{"compound": "OH-covered a-InGaZnO4 with 6.9 OH sites per nm²", "system": "reaction O-H* + BCl3 → O-BCl2* + HCl (first ligand exchange), simulation cell of area 1.16 nm²", "method": "r2SCAN+rVV10", "remark": "one patch of a glass that a learned potential made; other bonds change too; the saddle covers only part of the step", "TS bond length of the new H-Cl bond [Å]": 2.51, "TS bond length of the new B-O bond [Å]": 1.37, "TS bond length of the scissile O-H bond [Å]": 0.97, "TS bond length of the scissile B-Cl bond [Å]": 2.17}
{"compound": "otherwise H-terminated 4H-SiC(000-1)", "system": "reaction H(g) + Cl* → HCl(g) (abstraction by a radical) at a surface C atom, H adsorbed on a neighbouring C atom, 0.98 nm² slab cell", "method": "r2SCAN+rVV10", "transition-state interatomic distance of the H–Cl bond made in the reaction [Å]": 1.97, "TS bond length of the C–Cl bond that is cleaved [Å]": 1.90, "lower bound on the imaginary mode frequency at the first-order saddle point [cm^-1]": 346}
{"compound": "amorphous HfO2 with 6.7 OH per nm²", "system": "reaction O-H* + WCl5 → O-WCl4* + HCl, 1.19 nm² cell", "method": "r2SCAN+rVV10", "remark": "one patch of a glass that a learned potential made; other bonds change too; the saddle may be that of another motion", "d_TS(H–Cl) of the bond formed in the reaction [Å]": 1.30, "d_TS(W–O) of the bond formed in the reaction [Å]": 1.72, "d_TS(O–H) of the bond cleaved in the reaction [Å]": 2.57, "lower bound on the saddle-point imaginary frequency [cm^-1]": 128}
{"compound": "hydroxylated alpha-Al2O3 (0001) surface with 15.3 bridging OH groups per square nanometre", "system": "reaction O-MoCl4* + H2O → O-MoCl3(OH)* + HCl (co-reactant's ligand exchange; following O-H* + MoCl5 → O-MoCl4* + HCl; the grafted Mo is bonded to one O of the surface), surface supercell of 1.37 nm²", "method": "r2SCAN+rVV10", "transition-state interatomic distance of the H–Cl bond made in the reaction [Å]": 1.80, "transition-state interatomic distance of the Mo–O bond made in the reaction [Å]": 2.13, "TS bond length of the O–H bond that is cleaved [Å]": 1.04, "TS bond length of the Mo–Cl bond that is cleaved [Å]": 3.41, "lower bound on the imaginary mode frequency at the first-order saddle point [cm^-1]": 89}
{"compound": "H-terminated Ge(100)-(2×1) with one H per dimer atom", "system": "reaction Ge-H* + MoO2Cl2 → Ge-MoO2Cl* + HCl (ligand exchange on a hydrogen-ended surface), surface supercell of 1.28 nm²", "method": "r2SCAN+rVV10", "transition-state interatomic distance of the H–Cl bond made in the reaction [Å]": 1.53, "transition-state interatomic distance of the Mo–Ge bond made in the reaction [Å]": 2.74, "TS bond length of the Ge–H bond that is cleaved [Å]": 1.92, "TS bond length of the Mo–Cl bond that is cleaved [Å]": 2.63, "lower bound on the imaginary mode frequency at the first-order saddle point [cm^-1]": 408}
{"compound": "α-cristobalite SiO2(101) with 4.9 single silanols per nm²", "system": "reaction O-SiHCl2* + H → O-SiHCl* + HCl (ligand's removal by a hydrogen atom; following O-H* + SiHCl3 → O-SiHCl2* + HCl; the grafted Si is bonded to one O of the surface), 1.63 nm² cell", "method": "r2SCAN+rVV10", "TS bond length of the new H-Cl bond [Å]": 1.49, "TS bond length of the scissile Si-Cl bond [Å]": 2.37, "saddle-point imaginary-mode frequency (lower bound) [cm^-1]": 344}
{"compound": "H-terminated Si(111) (one H per surface Si atom)", "system": "reaction Si-H* + BCl3 → Si-BCl2* + HCl (ligand exchange on a hydrogen-ended surface), simulation cell of area 1.15 nm²", "method": "r2SCAN+rVV10", "TS bond length of the new H-Cl bond [Å]": 1.60, "TS bond length of the new B-Si bond [Å]": 2.19, "TS bond length of the scissile Si-H bond [Å]": 1.88, "TS bond length of the scissile B-Cl bond [Å]": 2.32, "saddle-point imaginary-mode frequency (lower bound) [cm^-1]": 698}